{"formula": "amorphous Al2O3 on an amorphous InGa3Zn2O8 substrate", "case": "O atom (bonded to 1 Ga at 1.87 Å, 1 Hf at 1.97 Å and 1 Zn at 2.01 Å; bonded to the added Hf; 1.4 Å into the amorphous InGa3Zn2O8 from the interface) at Hf on Ga's site with added H (charge +2; 2.5 Å into the amorphous InGa3Zn2O8 from the interface) in a stack", "xc": "HSE06 ΔSCF", "remark": "atoms' shifts narrowly missed their lab check; one small model of the interface; includes a wider rearrangement of the stack", "O 1s chemical shift relative to the same atom in the absence of the defect [eV]": 0.27}
{"formula": "amorphous InGaZnO4 (cooled at 270 K/ps)", "case": "O atom (neighbours Zn at 1.88 Å (which has 4 O), Zn at 1.92 Å (4 O), Zn at 1.98 Å (4 O), Zn at 2.14 Å (5 O); 3.51 Å from the defect) at an O vacancy (charge 0; the missing O was bonded to 1 In, 1 Ga and 2 Zn; nearest metals Zn at 1.7 Å, Zn at 1.7 Å, Ga at 1.7 Å, In at 2.4 Å and In at 3.4 Å)", "xc": "HSE06 ΔSCF on r2SCAN geometries", "remark": "not checked against measurements; a learned potential made the glass; includes a lasting rearrangement of the glass", "O 1s core-level shift (CLS) from the mean O binding energy in the pristine film [eV]": -0.36}
{"formula": "α-quartz SiO2", "sg": "P3221", "case": "vacancy of Si, charge -4, atom: O with 1 Si at 1.54 Å, 1.7 Å from the defect", "xc": "r2SCAN ΔSCF", "remark": "such values missed their lab check; an unsure alignment", "O 1s binding energy shift with respect to the pristine bulk [eV]": -6.75, "O 1s BE shift due to initial-state effects, relative to the perfect lattice [eV]": -6.18}
{"formula": "amorphous Al2O3 on single-layer WSe2", "case": "O atom (bonded to 3 Al at 1.76 to 1.87 Å; 1.2 Å into the amorphous Al2O3 from the interface) in a stack", "xc": "HSE06 ΔSCF on HSE06+D3(BJ) geometries", "remark": "atoms' shifts narrowly missed their lab check; one small model of the interface", "O 1s binding energy shift relative to the average inside the amorphous Al2O3 [eV]": 0.09}
{"formula": "amorphous In-Ga-Zn-O (In:Ga:Zn = 2:2:1)", "case": "O atom (of a hydroxyl; neighbours Ga at 1.83 Å (which has 4 O), In at 2.18 Å (5 O); H at 0.986 Å; 0.99 Å from the defect) at interstitial H (charge +1; as a hydroxyl; nearest metals Ga at 2.3 Å, Ga at 2.5 Å, Zn at 2.6 Å, In at 2.7 Å and Zn at 3.2 Å)", "xc": "LAK ΔSCF on r2SCAN geometries", "remark": "a learned potential made the glass; without the cell's charged background, about 0.2 eV higher per unit of positive charge", "O 1s core-level shift (CLS) from the mean O binding energy in the pristine film [eV]": 1.59}
{"formula": "a-InZnO (In:Zn = 1:1)", "case": "hydroxyl's O at interstitial H (charge +1)", "xc": "r2SCAN ΔSCF", "remark": "a learned potential made the glass; without the cell's charged background, about 0.2 eV higher per unit of positive charge; some sites aren't minima in HSE06; most sites include a lasting rearrangement of the glass", "mean O 1s core-level binding-energy shift over the 3 sites bonded to 3 Zn (relative to the O mean in the defect-free film) [eV]": 1.33}
{"formula": "HfO2/SiO2 on Si(001)", "case": "O atom (bonded to 2 Si at 1.64 to 1.66 Å with an angle of 140°; 5.8 Å from the defect's centre; 1.0 Å into the amorphous SiO2 from the Si/SiO2 interface at the channel's upper face) at interstitial H (charge +1; 0.9 Å into the Si from the Si/SiO2 interface at the channel's upper face) in a stack", "xc": "PBEsol ΔSCF on HSE06 geometries", "remark": "atoms' shifts narrowly missed their lab check; one small model of the interface", "O 1s chemical shift relative to the same atom in the absence of the defect [eV]": 0.13, "initial-state term of ΔE_B(O 1s) relative to the same atom in the defect-free model [eV]": 0.23, "screening part of the defect-induced O 1s core-level shift (same atom, with vs. without the defect) [eV]": -0.10}
{"formula": "amorphous In-Ga-Zn-O (In:Ga:Zn = 1:3:2)", "case": "O atom (neighbours Ga at 1.86 Å (which has 4 O), Zn at 2.09 Å (4 O), In at 2.13 Å (5 O), In at 2.39 Å (6 O)), pristine structure from quench run 2", "xc": "r2SCAN ΔSCF", "remark": "not checked against measurements; a learned potential made the glass", "O 1s core-level shift (CLS) from the mean O binding energy in the pristine film [eV]": -0.24}
{"formula": "SiO2/Si(110) stack", "case": "O atom (bonded to 2 Si at 1.62 to 1.67 Å with an angle of 128°; 5.7 Å from the defect's centre; 1.0 Å into the amorphous SiO2 from the interface) at interstitial H (charge -1; 4.5 Å into the Si from the interface) in a stack", "xc": "r2SCAN ΔSCF on HSE06 geometries", "remark": "atoms' shifts narrowly missed their lab check; one small model of the interface", "O 1s BE shift (reference: mean peak position inside the amorphous SiO2, defect absent) [eV]": -1.32}
{"formula": "monoclinic HfO2", "case": "Hf-site Ta (Ta_{Hf}), charge +1, atom: O with 1 Ta at 1.94 Å and 2 Hf at 2.12 to 2.20 Å, 1.9 Å from the defect", "xc": "HSE06 ΔSCF on r2SCAN geometries", "remark": "such values missed their lab check", "O 1s XPS chemical shift vs. the equivalent site in the defect-free crystal [eV]": 0.68, "O 1s core-level binding energy shift relative to the average over O sites in the perfect crystal [eV]": 0.42}
{"formula": "TiN(100) (clean surface)", "case": "O atom (in C5H2F5O2; bonded to C, and to Ti of the surface; accepting an H bond from O) of reacted hexafluoroacetylacetone (enol) (split into C5H2F5O2 (on Ti) and F (on Ti)), 0.86 nm⁻² coverage", "xc": "r2SCAN ΔSCF on r2SCAN+rVV10 geometries", "remark": "not checked against measurements; other products may be lower", "core-level O 1s binding-energy shift (relative to O bonded to C in gaseous Hhfac, after adding the adsorbate-free surface's work function) [eV]": -4.15, "initial-state part of the O 1s shift (relative to O bonded to C in gaseous Hhfac, after adding the adsorbate-free surface's work function) [eV]": -2.00, "final-state (screening) part of the O 1s shift (relative to O bonded to C in gaseous Hhfac, after adding the adsorbate-free surface's work function) [eV]": -2.15}
{"formula": "amorphous In-Ga-Zn oxide (In:Ga:Zn = 3:2:1)", "case": "hydroxyl's O at interstitial H (charge -1; with two electrons trapped on metals)", "xc": "HSE06 ΔSCF on r2SCAN geometries", "remark": "a learned potential made the glass; without the cell's charged background, about 0.2 eV higher per unit of positive charge; some sites may ionize in a larger cell; some sites include a lasting rearrangement of the glass; most sites are probably less stable than at charge +1", "ΔE_B(O 1s) relative to the O average in the defect-free film (mean of 8 sites) [eV]": 0.95, "O 1s core-level binding energy shift relative to the O average in the defect-free film (minimum over 8 sites) [eV]": 0.35, "highest of 8 site-resolved oxygen 1s binding-energy shifts, with the oxygen mean in the defect-free film taken as zero [eV]": 1.30}
{"formula": "amorphous HfO2 on an amorphous SiO2 substrate", "case": "O atom (bonded to 1 Si at 1.64 Å and 2 Hf at 2.19 to 2.22 Å; 4.5 Å from the defect's centre; 0.9 Å into the amorphous HfO2 from the interface) at an O vacancy (charge 0; 3.1 Å into the amorphous SiO2 from the interface) in a stack", "xc": "r2SCAN ΔSCF on HSE06 geometries", "remark": "atoms' shifts narrowly missed their lab check; one small model of the interface", "O 1s chemical shift relative to the same atom in the absence of the defect [eV]": -0.03}
{"formula": "amorphous In-Ga-Zn oxide (In:Ga:Zn = 1:1:2)", "case": "O atom (neighbours In at 2.13 Å (which has 5 O), In at 2.21 Å (5 O), In at 2.23 Å (6 O), In at 2.27 Å (6 O); 2.52 Å from the defect) at interstitial H (charge -1; as H on metal; nearest metals Zn at 1.5 Å, In at 2.0 Å, In at 3.3 Å, Zn at 3.6 Å and In at 3.7 Å)", "xc": "LAK ΔSCF on r2SCAN geometries", "remark": "not checked against measurements; a learned potential made the glass; usually not the lowest form at this charge; includes a lasting rearrangement of the glass; without the cell's charged background, about 0.2 eV higher per unit of positive charge", "O 1s core-level shift (CLS) from the mean O binding energy in the pristine film [eV]": -0.81}
{"formula": "amorphous HfO2 on amorphous In3GaZn2O8", "case": "O atom (bonded to 1 In at 2.05 Å and 2 Hf at 2.06 to 2.16 Å; 0.3 Å into the amorphous In3GaZn2O8 from the interface) in a stack", "xc": "PBEsol ΔSCF on HSE06 geometries", "remark": "atoms' shifts narrowly missed their lab check; one small model of the interface", "O 1s binding energy shift relative to the average inside the amorphous In3GaZn2O8 [eV]": -0.51, "initial-state contribution to the O 1s core-level shift relative to the mean line inside the amorphous In3GaZn2O8 [eV]": -0.62, "core-hole screening contribution to the O 1s shift with respect to the average line in the interior of the amorphous In3GaZn2O8 [eV]": 0.11}
{"formula": "amorphous In-Ga-Zn oxide (In:Ga:Zn = 2:3:1)", "case": "O atom (of a hydroxyl; neighbours Ga at 2.01 Å (which has 5 O), Ga at 2.10 Å (5 O), Ga at 2.17 Å (5 O); H at 0.969 Å; 0.97 Å from the defect) at an O vacancy holding two H (charge +2; as one H on metal and a hydroxyl; the missing O was bonded to 1 In and 2 Ga; nearest metals Ga at 2.0 Å, In at 2.0 Å, Ga at 2.5 Å, Zn at 3.5 Å and Ga at 3.5 Å)", "xc": "r2SCAN ΔSCF", "remark": "a learned potential made the glass; without the cell's charged background, about 0.2 eV higher per unit of positive charge", "O 1s core-level shift (CLS) from the mean O binding energy in the pristine film [eV]": 1.34}